[optB88-vdW] C40 TaSi2 (space group P6_422): near-Fermi-level density of states (DOS, window half-width ≈ 0.2 eV) = 0.361 states/eV per atom